Hf2NiCu3AlGa (P3m1, no. 156) (superlattice with 1/1 periodicity) was studied in r2SCAN, where its DOS within ~0.4 eV of EF equals 0.418 states/eV per atom.
FeCo2Ni2Pt (Amm2, no. 38) (superlattice with 1/1 periodicity) was studied in PBEsol, where its DOS within ~0.4 eV of EF equals 1.091 states/eV per atom, its spin polarisation of the electronic states near the Fermi level equals -38.70 % and its largest atomic spin magnetic moment equals 2.649 μ_B.